Simulation summary

GGA-PBE gives orthorhombic Pt₃Si₃BC (Amm2) a formation enthalpy of 0.4 eV per atom. GGA-PBE gives tetragonal LiBiSe₂ (P4mm) (remark: doubtful: it includes the strain energy of another functional's geometry) a formation enthalpy of -0.6 eV per atom. GGA-PBEsol predicts that Ti3VO8 (P63mc) has a formation enthalpy of -2.8 eV per atom. rev-vdW-DF2 predicts that tetragonal ordered PbS₀.₅Se₀.₅ (P4mm) has a formation enthalpy of -0.6 eV per atom. LDA predicts that hexagonal ReSSe (P6₃mc) (remark: doubtful: it includes the strain energy of another functional's geometry) has a formation enthalpy of -0.3 eV per atom. GGA-PBE gives Mg2SSe (Cm) a formation enthalpy of -1.4 eV per atom. RPBE predicts that trigonal Zr₂CN (P3m1) (remark: doubtful: it includes the strain energy of another functional's geometry) has a formation enthalpy of -1.3 eV per atom. GGA-PBE gives tetragonal MgAg₂SnS₄ (I4̄) a formation enthalpy of -0.6 eV per atom.